With DFT (r2SCAN), we obtain for rock salt Ga0.75Sc0.25N with Lu on 2.08% of the cation sites (stress-free, one quasi-random Ga35Sc12LuN48 cell) (remark: the same calculation in HSE06 missed its lab check) a calculated energy gap (counting any defect levels) of 1.86 eV. Calculations on zinc blende ZnO with Cd on 4.17% of the cation sites (stress-free, one quasi-random Zn46Cd2O48 cell) with DFT-PBEsol (remark: the same calculation in HSE06 missed its lab check) yield a calculated energy gap (counting any defect levels) of 0.54 eV. Calculations on polar orthorhombic (Pca21) HfO2 with Sc on 12.5% of the cation sites and Ta on 12.5% of the cation sites (stress-free, one quasi-random Hf24Sc4Ta4O64 cell) with DFT (r2SCAN) (remark: not checked against measurements) yield a calculated energy gap (counting any defect levels) of 4.11 eV. With DFT-PBEsol, we obtain for wurtzite Al0.67Sc0.33N with Gd on 16.7% of the cation sites (stress-free, one quasi-random Al24Sc16Gd8N48 cell) (remark: the same calculation in HSE06 missed its lab check; 4f levels left out) a calculated energy gap (counting any defect levels) of 2.61 eV.